r2SCAN predicts that a neutral vacancy on the O sublattice (V_{O}) in SnAl2MgO6 in R3 (O-rich) has a formation energy of 4.62 eV.
r2SCAN gives a neutral vacancy on the N sublattice (V_{N}) in SnZr2ScN2 in P6_3/mmc (N-rich) a formation energy of 3.77 eV.